Computed values

With optB88-vdW//rev-vdW-DF2, we obtain for the decomposition step of surface-bound cyclic C(CHCH2)CHCHCHCH to cyclic C(CHCH)CHCHCHCH plus adsorbed H on Ru(0001) (remark: the same calculation in rev-vdW-DF2 missed its lab check) an activation barrier relative to the adsorbed reactant of 0.49 eV.
With optB88-vdW//rev-vdW-DF2, we obtain for the reaction CH3NHCHCH2* → CH3NHCHCH* + H* on Co/Si-terminated CoSi(100) (remark: the same calculation in rev-vdW-DF2 missed its lab check) an activation barrier relative to the adsorbed reactant of 1.01 eV and an apparent activation energy relative to the gas-phase reactant of -0.75 eV.
With optB88-vdW//rev-vdW-DF2, we obtain for Al(C2H5)3F* → Al(C2H5)2F* + C2H5* on Al/Rh-terminated RhAl(110) (remark: the same calculation in rev-vdW-DF2 missed its lab check; a bond is so stretched that an adsorbate may be little more than its pieces) an activation barrier relative to the adsorbed reactant of 0.09 eV.
Calculations on the reaction Ti(N(CH3)2)2(C2H4)Cl* → Ti(N(CH3)2)2Cl* + C2H4* on Al-terminated Al3Ti(110) with RPBE//rev-vdW-DF2 (remark: DFT didn't follow the whole path) yield an activation barrier relative to the adsorbed reactant of 0.55 eV.
With RPBE//rev-vdW-DF2, we obtain for the reaction Al(CH3)2* → Al(CH3)* + CH3* on Al/Ir-terminated IrAl(110) an activation barrier relative to the adsorbed reactant of 0.29 eV.
Calculations on the reaction CHCHCHCHCCH* → CHCHCH* + CHCCH* on Si-terminated PtSi(011) (axes b < a < c) with RPBE//rev-vdW-DF2 yield an activation barrier relative to the adsorbed reactant of 1.63 eV.
With rev-vdW-DF2, we obtain for the reaction CH3C(O)CHO* → CH3C(O)CO* + H* on Cu(111) (remark: this method missed its lab check) an activation barrier relative to the adsorbed reactant of 1.04 eV and an apparent activation energy relative to the gas-phase reactant of -0.09 eV.
With r2SCAN+rVV10//rev-vdW-DF2, we obtain for the surface reaction CCCHCHCCC_ads → CCHCHCC_ads + C2_ads over Mo(110) (remark: the same calculation in rev-vdW-DF2 missed its lab check; the saddle has no imaginary mode on a rigid slab) an activation barrier relative to the adsorbed reactant of 1.12 eV.
With r2SCAN+rVV10//rev-vdW-DF2, we obtain for the reaction AlClI2* → AlI2* + Cl* on Al/Co-terminated CoAl(110) (remark: the same calculation in rev-vdW-DF2 missed its lab check; an adsorbate has partly split; the slab's lower magnetic state isn't used) an activation barrier relative to the adsorbed reactant of 1.13 eV.
With r2SCAN+rVV10//rev-vdW-DF2, we obtain for the dissociation of adsorbed SiBr2 into adsorbed SiBr and adsorbed Br on the Si-terminated (021) surface of C49-TiSi2 (indexed with a < c < b) (remark: the same calculation in rev-vdW-DF2 missed its lab check; the surface itself rearranges) an activation barrier relative to the adsorbed reactant of 0.37 eV and an apparent activation energy relative to the gas-phase reactant of -2.18 eV.
Calculations on NH3(ads) → NH2(ads) + H(ads) on Ir(111) at a F precoverage of 13.6 nm⁻² (1.03 nm² cell) with rev-vdW-DF2 (remark: this method missed its lab check on clean surfaces' barriers) yield an activation barrier relative to the adsorbed reactant of 2.23 eV, an E_a of the reverse step, with the products adsorbed apart as the reference of 0.86 eV and a difference in gas-referenced transition-state energy between the covered and clean surfaces (covered − clean) of -0.85 eV.
Calculations on RhCl(PF3)2* dissociation into RhCl(PF3)* and PF3* on Rh(111) with RPBE//rev-vdW-DF2 (remark: it probably has a faster way to split) yield an activation barrier relative to the adsorbed reactant of 0.08 eV and an apparent activation energy relative to the gas-phase reactant of -1.40 eV.
With r2SCAN+rVV10//rev-vdW-DF2, we obtain for Ni(CO)2* decomposition to Ni(CO)* + CO* on an Ni-terminated δ-Ni2Si(100) slab with axes labelled so that b < a < c (remark: the same calculation in rev-vdW-DF2 missed its lab check) an activation barrier relative to the adsorbed reactant of 0.14 eV.
Calculations on the elementary step AlH3Cl* + * → AlH3* + Cl* on RuAl(100) with Al termination with RPBE//rev-vdW-DF2 yield an activation barrier relative to the adsorbed reactant of 0.63 eV.
With RPBE//rev-vdW-DF2, we obtain for the reaction MoO(HCl)(NH)Cl* → MoO(NH)Cl* + HCl* on Mo/N-terminated β-Mo2N(001) an activation barrier relative to the adsorbed reactant of 0.00 eV.
Calculations on the reaction cyclo[C(CH2CH3)(SiCl2)CHCHCHCH]* → (EtCp)* + SiCl2* on Si-terminated IrSi(011) (axes b < a < c) with RPBE//rev-vdW-DF2 yield an activation barrier relative to the adsorbed reactant of 0.84 eV.
Calculations on the reaction SiH2Cl2* → SiH2Cl* + Cl* on Si-terminated TaSi2(10-12) with r2SCAN+rVV10//rev-vdW-DF2 (remark: the same calculation in rev-vdW-DF2 missed its lab check) yield an activation barrier relative to the adsorbed reactant of 0.23 eV and an apparent activation energy relative to the gas-phase reactant of -0.68 eV.
With RPBE//rev-vdW-DF2, we obtain for the reaction Al(C2H5)2(dmap)* → Al(C2H5)(dmap)* + C2H5* on Al/Ni-terminated NiAl(110) (dmap: 1-dimethylamino-2-propoxide) (remark: the reactant is unbound in this method, so this means little) an activation barrier relative to the adsorbed reactant of 0.35 eV.
With RPBE//rev-vdW-DF2, we obtain for the elementary step SiHCl3* + * → SiCl3* + H* on NbSi2(10-12) with Si termination (remark: the saddle is mainly another motion than the bond's breaking; the reactant is unbound in this method, so this means little) an activation barrier relative to the adsorbed reactant of 0.43 eV.
With rev-vdW-DF2, we obtain for the elementary step AlHI2* + * → AlHI* + I* on Al3Ta(110) with Al termination (remark: this method missed its lab check) an activation barrier relative to the adsorbed reactant of 0.51 eV and an apparent activation energy relative to the gas-phase reactant of -2.03 eV.
Calculations on the reaction HCl* → Cl* + H* on Si-terminated tetragonal MoSi2(112) precovered with 3.2 CH per nm² (1.24 nm² cell) with rev-vdW-DF2 (remark: this method missed its lab check on clean surfaces' barriers) yield an activation barrier relative to the adsorbed reactant of 0.03 eV, an E_a of the reverse step, with the products adsorbed apart as the reference of 2.14 eV and a difference in gas-referenced transition-state energy between the covered and clean surfaces (covered − clean) of -0.21 eV.
Calculations on the reaction Ti(NH2)F* → Ti(NH)F* + H* on N/Ti-terminated TiN(100) with optB88-vdW//rev-vdW-DF2 (remark: the same calculation in rev-vdW-DF2 missed its lab check; the barrier may be too low, as DFT didn't follow the whole path) yield an activation barrier relative to the adsorbed reactant of 0.85 eV.
Calculations on the reaction acac* → CH3CCHC(CH3)O* + O* on Al-terminated θ-CuAl2(001) (acac: acetylacetonate) with optB88-vdW//rev-vdW-DF2 (remark: the same calculation in rev-vdW-DF2 missed its lab check; the surface itself rearranges) yield an activation barrier relative to the adsorbed reactant of 0.14 eV.
Calculations on the reaction SiCl* → Cl* + Si* on Si-terminated tetragonal WSi2(112) with rev-vdW-DF2 (remark: this method missed its lab check) yield an activation barrier relative to the adsorbed reactant of 0.32 eV.